compound, method, remark, result
amorphous Hf46Al25Zr17Si12 oxide, r2SCAN+rVV10, a learned potential made the glass; this method failed its lab check; its conductivities tend to be low, AF thermal conductivity at 600 K 1.04 W m-1 K-1
"a-Se-As (44 at.% As, balance Se)", r²SCAN, a learned potential made the glass, static k value 10.505
"a-As-Se-Si (33 at.% Se and 21 at.% Si, balance As)", r2SCAN+rVV10, a learned potential made the glass, mass per unit volume 3.94 g cm⁻³
a-ITZO (Sn:In:Zn = 74:15:11), r2SCAN+rVV10, a learned potential made the glass, k_min(300 K) in the Cahill-Pohl model 0.96 W m-1 K-1; high-temperature limit of the Cahill-Pohl minimum thermal conductivity 1.1 W m-1 K-1; compressional wave velocity 5.21 km/s; transverse speed of sound 2.66 km/s